Calculated properties

Q: What does a fit to the RPA's screening (on r2SCAN's bands) give for tetragonal LiBiS2 [#141]?
A: The range-separation parameter μ is 1.19 Å⁻¹.

In the lab, PbI2 (P-3m1) shows a density of 6.207 g/cm³ (specific gravity) and a cohesive energy of 1.97 eV per atom.
Task: estimate the r2SCAN+rVV10 result for PbI2 [Pbcn].
Answer: D_calc 5.80 g/cm3, decomposition energy ΔE_d (compound minus competing phases) 41 meV atom⁻¹ and cohesive energy E_c 2.69 eV atom⁻¹

Task: estimate the r2SCAN+rVV10 result for tetragonal Be5Te3Se2 [#119].
Answer: theoretical E_g 2.2 eV

Q: What does r2SCAN+rVV10 give for orthorhombic ScB3O6 [#72]?
A: The magnetic moment is 0.0 μ_B/atom.

Q: What does r2SCAN, from the optical spectrum give for tetragonal BaPdSi3 [#107]?
A: The ω_p,intra is 5.01 eV.

Task: estimate the r2SCAN, from the optical spectrum result for tetragonal BaPd2Si2 [#139].
Answer: ω_p,intra 5.13 eV

Task: estimate the r2SCAN+rVV10 result for rhombohedral CaPoF6 [#148].
Answer: bulk modulus B_0 18 GPa

Task: estimate the r2SCAN with spin-orbit coupling, by independent particles and with the shift to HSE06's gap, where absorption reaches 1 per μm result for tetragonal Cs2SBr4 [#123] (gap: HSE06, wavelength: 589, thickness: 500) (remark: 0.76 eV above the gap).
Answer: threshold energy hν for an absorption coefficient of 1 per μm including the spin-orbit interaction 3.55 eV